Within HSE12, a neutral Al-on-Sc antisite in tetragonal CaScPt2Al (I-4m2, tetragonal) (25-atom cell) is found to have a near-Fermi-level density of states (DOS, window half-width ≈ 0.4 eV) of 0.373 states/eV per atom.
A Ni atom occupying a Ge lattice site in orthorhombic LaZn2GaGe (Cmme, orthorhombic) (1 in 6) was studied in r2SCAN, where its near-Fermi-level density of states (DOS, window half-width ≈ 0.4 eV) equals 0.279 states/eV per atom.
Within r2SCAN+SOC, a P atom occupying a Te lattice site (site 4 of 5) in triclinic Ti3Te5 (P-1, triclinic) (1 in 20) is found to have a near-Fermi-level density of states (DOS, window half-width ≈ 0.4 eV) of 0.650 states/eV per atom.
Sc2MnCo3 (P-3m1) was studied in PBEsol, where its near-Fermi-level density of states (DOS, window half-width ≈ 0.4 eV) equals 0.547 states/eV per atom, its degree of spin polarisation around EF equals 25.56 % and its maximum local spin moment equals 3.027 μ_B.